Calculated properties

At the r²SCAN level, tetragonal BaZnSbF (P4/nmm) shows a mean atoms-in-molecules (AIM) basin volume for Ba of 25.7 Å^3, a mean atoms-in-molecules (AIM) basin volume for Zn of 17.1 Å^3, a mean atoms-in-molecules (AIM) basin volume for Sb of 38.7 Å^3 and a mean atoms-in-molecules (AIM) basin volume for F of 15.3 Å^3.
At the r2SCAN+U level, triclinic Bi4CoFe3O8(AsO4)4 (P-1) shows a mean atoms-in-molecules (AIM) basin volume for Bi of 16.2 Å^3, a mean atoms-in-molecules (AIM) basin volume for Co of 7.6 Å^3, a mean atoms-in-molecules (AIM) basin volume for Fe of 7.8 Å^3, a mean atoms-in-molecules (AIM) basin volume for As of 7.6 Å^3 and a mean atoms-in-molecules (AIM) basin volume for O of 14.1 Å^3.
At the r2SCAN+rVV10 level, Ta2Se (P4/nmm) shows a mean atoms-in-molecules (AIM) basin volume for Ta of 16.4 Å^3 and a mean atoms-in-molecules (AIM) basin volume for Se of 23.7 Å^3.
At the r2SCAN+U level, orthorhombic U2O2Cl4F (Cmmm) shows a mean atoms-in-molecules (AIM) basin volume for U of 17.0 Å^3, a mean atoms-in-molecules (AIM) basin volume for O of 17.3 Å^3, a mean atoms-in-molecules (AIM) basin volume for Cl of 30.2 Å^3 and a mean atoms-in-molecules (AIM) basin volume for F of 15.8 Å^3.
At the r²SCAN level, Mn3P (I-4) shows a mean atoms-in-molecules (AIM) basin volume for Mn of 11.9 Å^3 and a mean atoms-in-molecules (AIM) basin volume for P of 16.7 Å^3.
At the r²SCAN level, monoclinic PbUV2O9 (P2_1/c) shows a mean atoms-in-molecules (AIM) basin volume for Pb of 22.0 Å^3, a mean atoms-in-molecules (AIM) basin volume for U of 14.7 Å^3, a mean atoms-in-molecules (AIM) basin volume for V of 7.5 Å^3 and a mean atoms-in-molecules (AIM) basin volume for O of 16.1 Å^3.
According to r²SCAN, tetragonal Ti2CrB2 (P4/mbm) has a mean atoms-in-molecules (AIM) basin volume for Ti of 8.9 Å^3, a mean atoms-in-molecules (AIM) basin volume for Cr of 12.8 Å^3 and a mean atoms-in-molecules (AIM) basin volume for B of 11.6 Å^3.
At the r²SCAN level, Ba2YTaO6 (Fm-3m) shows a mean atoms-in-molecules (AIM) basin volume for Ba of 23.1 Å^3, a mean atoms-in-molecules (AIM) basin volume for Y of 11.8 Å^3, a mean atoms-in-molecules (AIM) basin volume for Ta of 8.8 Å^3 and a mean atoms-in-molecules (AIM) basin volume for O of 14.1 Å^3.